DFT results

HfO2 (Pca2_1), Sc_Hf–Ta_Hf, charge -1, spin 1/2, about C1 symmetry, nucleus: Hf with 7 O at 2.04 to 2.23 Å, 3.45 Å from the atom with the most spin
functional: PBEsol on HSE06 geometries
remark: the electron may be partly the host's own
net spin on the atom (in its Voronoi cell): 0.013 electrons

non-crystalline In-Ga oxide of metal composition In:Ga = 3:1, O atom (bonded to 2 In and 1 Ga; 3.22 Å from the defect) at interstitial H (charge +1; as a hydroxyl; nearest metals In at 2.4 Å, In at 2.6 Å, In at 2.6 Å, In at 2.8 Å and In at 2.9 Å)
functional: HSE06 on r²SCAN geometries
remark: such values missed their lab check; a learned potential made the glass
quadrupole coupling C_Q of ¹⁷O: 5.12 MHz

oxidation of the Si–C bond in low-k OSG (modeled as a Si(OH)2F-CH3 cluster) by H2O2 in water, 3 further explicit waters, etchant at 1 mol/L, multistep oxidation
functional: ωB97M-V/C-PCM//B3LYP-D4
remark: this method missed its lab check; the change with temperature is unreliable; probably too high, as this functional overestimates saddles with a long O-O bond
log10 of the Eyring rate per bond in s⁻¹ (80 °C, 1 mol/L of etchant): -12.0

4H-SiC, B_C–Sc_Si, 4H polytype, charge -1, spin 1/2, on the hexagonal site of C and the quasi-cubic site of Si, about Cs symmetry, nucleus: C with 4 Si at 1.86 to 1.90 Å, 2.82 Å from the atom with the most spin, mean of 2 alike
functional: PBEsol on HSE06 geometries
isotropic ¹³C hyperfine coupling a: 20.3 MHz
axial ¹³C hyperfine coupling b (A∥ = a + 2b): 4.51 MHz
net spin on the atom (in its Voronoi cell): 0.046 electrons

perovskite SrTiO3/SrHfO3 (001) superlattice, 2 and 2 cation planes in turn, stress-free, space group Pmc21
functional: r²SCAN+rVV10
remark: not checked against measurements
largest displacement of O from its ideal site: 0.52 Å

ZnO, Cu_Zn–N_O, charge +3, spin 1/2, about Cs symmetry, nucleus: O with 1 Cu at 1.81 Å and 3 Zn at 1.96 to 2.02 Å, 2.84 Å from the atom with the most spin, mean of 2 alike
functional: r²SCAN on HSE06 geometries
remark: may be spin-contaminated
quadrupole coupling eQVzz/h of ¹⁷O: -1.98 MHz
net spin on the atom (in its Voronoi cell): -0.028 electrons

(Sr, Zr) co-substituted perovskite BaTiO3 (1 Sr on Ba sites and 1 Zr on Ti sites per 8 formula units), one quasi-random cell, stress-free, space group R3m, pseudocubic axes a ≤ b ≤ c
functional: r²SCAN+rVV10
remark: not checked against measurements; the cell is polar, so this may be a frozen ferroelectric's response; includes local shifts around the defects
ionic polarization from formal charges: 21.3 μC/cm²

Si, Ga_Si–Te_Si, charge 0, spin 1/2, about C3v symmetry, nucleus: Si with 3 Si at 2.33 to 2.34 Å and 1 Te at 2.62 Å, with the most spin, mean of 3 alike
functional: DD-PBE0 on HSE06 geometries
remark: the cell is far too small for this state; sensitive to the k-mesh
net spin on the atom (in its Voronoi cell): 0.073 electrons

gaseous Co(NMe3), name: (trimethylamine)cobalt
functional: ωB97M-V//ωB97X-D3(BJ)
remark: not checked against measurements
adiabatic ionization energy: 5.65 eV

a (001) superlattice of anatase TiO2 and ZrO2, 5 and 1 cation planes in turn, stress-free, space group C2, the ideal anatase cell's axes a ≤ b
functional: r²SCAN+rVV10
remark: this method missed its lab check; functionals disagree on whether it's polar; the cell is polar, so this may be a frozen ferroelectric's response
soft-mode frequency along a: 85 cm-1
soft-mode frequency along b: 85 cm-1
soft-mode frequency along c: 352 cm-1
soft-mode share of the ionic permittivity along a: 0.14
soft-mode share of the ionic permittivity along b: 0.14
soft-mode share of the ionic permittivity along c: 0.46

MoS2, S recoil, 2H polytype, bonded to 3 Mo, 150-atom cell at 0 K, at r2SCAN+rVV10's lattice, kicked along [-0.11 -0.89 1 -0.55], 104° from pointing at a bonded neighbour, on a line that passes 1.1 Å from the S atom 4.7 Å ahead, one trajectory after a recoil of 14.3 eV
functional: r²SCAN molecular dynamics
kinetic energy of the struck atom (at 443.9 fs): 0.65 eV

β-Ga2O3, Ge_Ga–N_O, charge +1, spin 1/2, on the Ga site with 4 O at a mean 1.84 Å and the O site with 3 Ga at a mean 1.87 Å, about C1 symmetry, nucleus: N with 1 Ge at 1.83 Å and 2 Ga at 1.91 to 2.01 Å, part of the defect and with the most spin
functional: DD-PBE0 on HSE06 geometries
isotropic ¹⁴N hyperfine coupling a: 34.8 MHz
axial ¹⁴N hyperfine coupling b (A∥ = a + 2b): 41.4 MHz
quadrupole coupling eQVzz/h of ¹⁴N: 3.80 MHz
net spin on the atom (in its Voronoi cell): 0.872 electrons

Mo at the coincidence interface of Ru(0001) with TiN(001), one solute atom per 1.01 nm², matched at 16:11 surface cells, rotated by 4.3°, TiN strained by 3.1% and -0.2%
functional: DFT-r2SCAN
remark: this method missed its lab check; an idealized interface, with no sites tried inside the TiN
Rice-Wang change in the work of separation per solute atom (negative if embrittling) (solute on the Ru fracture surface): -0.10 eV
change in the work of separation per area (solute on the Ru fracture surface): -0.02 J/m²

the gas-phase dissociative ionization e⁻ + TaCl4(NiPr2) → TaCl4 + NiPr2⁺ (rearranged) + 2 e⁻
functional: B2GP-PLYP-D3(BJ)//ωB97X-D3(BJ)
remark: not checked against measurements
thermochemical threshold energy at 0 K: 8.16 eV

the reaction MoO2(acac)2* → MoO2(acac)* + acac* on Mo(110) precovered with 3.4 C2H5 per nm², 1.75 nm² cell, acac: acetylacetonate
functional: rev-vdW-DF2
remark: this method missed its lab check on clean surfaces' barriers; the barrier may be far too high, as the path may not begin at the reactant's lowest pose; the barrier may be far too high, as the top wasn't joined to the reactant; no saddle, as the path falls straight to the products
energy of the proposed path's top above the adsorbed reactant: 0.58 eV
energy of the proposed path's top relative to the gas-phase reactant: -4.46 eV

Al in place of Cu at a Σ5 symmetric tilt grain boundary in FCC Cu (boundary plane (310), tilt axis [001]), one Al atom per 0.20 nm² of boundary, pulled along its normal at 0 K with the lateral lattice held, 40-site bicrystal 3.6 Å across at its narrowest with boundaries 12 Å apart, strain counted from the clean bicrystal's length, tension positive
functional: RPBE
normal stress (at 0% strain): -0.5 GPa
normal stress (at 3% strain): 3.5 GPa
normal stress (at 6% strain): 7.0 GPa
normal stress (at 9% strain): 9.9 GPa
normal stress (at 12% strain): 12.1 GPa
normal stress (at 15% strain): 12.8 GPa